Task: estimate the BEEF-vdW on rev-vdW-DF2 geometries result for an ordered monolayer of the amine C12H27N (R-NH2 → RNH2*, R = dodecyl) on bare anatase TiO2(101) (remark: not checked against measurements; a small difference, which magnifies errors).
Answer: incremental reaction energy per added molecule (2.58 → 3.45 nm⁻², negative if exothermic) -1.7 eV and incremental reaction energy per added molecule (3.45 → 5.17 nm⁻², negative if exothermic) -1.1 eV